formula; space group; theory; calculated direct band gap [eV]
hafnium tin platinum selenide (Hf2Sn2PtSe10); P3m1; HSE06; 1.528